DFT results

| Crystal | Space group | System | Method | Remark | Result |
|---|---|---|---|---|---|
| tetragonal Ba2 In1 Sr1 | P4/mmm | - | PET-OMat-S (machine-learned potential) | - | lowest optical phonon at the zone centre (negative if imaginary) 43.83 cm⁻¹ |
| orthorhombic ordered Mg₀.₆Zn₀.₂Cd₀.₂ | Imm2 | at 0.5 GPa | HSEsol | - | volume 21 Å³/atom |
| trigonal Cu1 Ni1 P2 | P3̄m1 | - | hybrid DFT (HSE06) | - | theoretical band gap 0.0 eV |
| TiVB4 | P6/mmm | - | OFR2 | - | density of states within about 0.2 eV of the Fermi level 0.321 states/eV per atom |
| monoclinic Al1 Ga1 In3 P5 | Cm | - | DD-RSH-CAM | - | theoretical smallest direct gap 1.982 eV |
| tetragonal Al1 Ni6 Zr1 | P4/mmm | - | EAM (force field) | - | bulk modulus 125 GPa |
| tetragonal Al2 Ga1 N4 Sc1 | P4̄2m | +1.5% biaxial strain in the (001) plane | SCAN+rVV10 | - | volume 12 Å³/atom |
| trigonal Hf2 N6 Ti3 Zr1 | P3̄m1 | - | PET-MAD-S 1.6 (machine-learned potential) | - | lowest optical phonon at the zone centre (negative if imaginary) 77.07 cm⁻¹ |
| WRuIr2 | P4/mmm | - | DFT-PBEsol | - | bulk modulus 372 GPa |
| Ti2Cu3Ag | P-6m2 | - | DFT-PBEsol | - | bulk modulus 147 GPa |
| Zn2PbO4 | Fd-3m | - | HSE12 | - | bulk modulus 162 GPa |
| monoclinic Br1 I1 | P2₁/c | - | HSE06+D3(BJ) | doubtful: it relaxed to a cell whose proportions differ from the given one's by over 8% | theoretical band gap 2.6 eV |
| CsKTl2Pb2 | P4mm | - | SevenNet-0 (machine-learned potential) | - | formation energy -0.2 eV/atom |
| orthorhombic Co1 Mo2 Ru1 W1 | Fmm2 | - | hybrid DFT (HSE06) | doubtful: the cell and its end members may not have kept one structure | energy of mixing from WMo2Co2 and WMo2Ru2 in the I4mm structure 144.9 meV/atom |
| cubic Al4 Ni3 Sc1 | Im3̄m | - | vdW-DF-C09 | doubtful: it includes the strain energy of another functional's geometry | energy of mixing from ScAl and NiAl in the Pm-3m structure 299.7 meV/atom |
| tetragonal Al1 Si1 Y1 | I4₁md | - | DFT (r2SCAN) | - | formation energy -0.7 eV/atom |